| Compound | Case | Functional | Distance from the Pt atom to its nearest neighbour, S (charge +1) [Å] | Displacement of the Pt atom from the lattice site (charge +1) [Å] | Distance from the Pt atom to its nearest neighbour, S (charge 0) [Å] | Displacement of the Pt atom from the lattice site (charge 0) [Å] | Distance from the Pt atom to its nearest neighbour, S (charge -1) [Å] | Displacement of the Pt atom from the lattice site (charge -1) [Å] |
|---|---|---|---|---|---|---|---|---|
| 2H-molybdenum disulfide | Pt(Mo) defect | DD-RSH-CAM | 2.30 | 0.53 | 2.31 | 0.57 | 2.30 | 0.61 |